Simulation summary

Compound; Case; Theory; Remark; Result
bromine–antimony neutral-atom pair in isolation; zero of energy at infinitely separated atoms, lowest electronic state obtained; scalar-relativistic MP2; not checked against measurements; "interaction energy at a separation of 0.45 Å 3569.7 eV; interaction energy at a separation of 0.5 Å 2593.9 eV; interaction energy at a separation of 0.6 Å 1480.5 eV; interaction energy at a separation of 0.7 Å 895.5 eV; interaction energy at a separation of 0.8 Å 546.1 eV; interaction energy at a separation of 0.9 Å 335.9 eV"
magnesium–potassium neutral-atom pair in isolation; zero of energy at infinitely separated atoms, lowest electronic state obtained; scalar-relativistic LDA; not checked against measurements; "interaction energy at a separation of 2.6 Å 0.708 eV; interaction energy at a separation of 2.8 Å 0.299 eV; interaction energy at a separation of 3 Å 0.039 eV; interaction energy at a separation of 3.25 Å -0.140 eV; interaction energy at a separation of 3.5 Å -0.218 eV"
silicon–lanthanum neutral-atom pair in isolation; zero of energy at infinitely separated atoms, lowest electronic state obtained; scalar-relativistic r2SCAN; "not checked against measurements; r2SCAN's free La atom has a configuration that isn't the lowest in CCSD(T)"; "interaction energy at a separation of 1 Å 145.7 eV; interaction energy at a separation of 1.1 Å 101.9 eV; interaction energy at a separation of 1.2 Å 69.21 eV; interaction energy at a separation of 1.3 Å 46.13 eV; interaction energy at a separation of 1.4 Å 30.06 eV; interaction energy at a separation of 1.5 Å 19.01 eV"
copper–iridium neutral-atom pair in isolation; zero of energy at infinitely separated atoms, lowest electronic state obtained; scalar-relativistic PBE0; not checked against measurements; "interaction energy at a separation of 0.35 Å 7824.6 eV; interaction energy at a separation of 0.4 Å 5295.2 eV; interaction energy at a separation of 0.45 Å 3713.8 eV; interaction energy at a separation of 0.5 Å 2670.0 eV; interaction energy at a separation of 0.6 Å 1412.1 eV; interaction energy at a separation of 0.7 Å 764.4 eV"